DFT results

Calculations on AgMg$_2$InTe$_4$ (I$\bar{4}$) with r2SCAN+rVV10 yield a B$_0$ of 41 GPa.
Calculations on Mn$_2$Fe$_5$Be$_6$ (R$\bar{3}$m) with PBEsol yield a B$_0$ of 158 GPa.
With r²SCAN, we obtain for CuO (Cccm) a B$_0$ of 187 GPa.
Calculations on V$_7$Tc$_7$Ni$_3$Al$_4$B$_{14}$ (Amm2) with r²SCAN yield a B$_0$ of 263 GPa.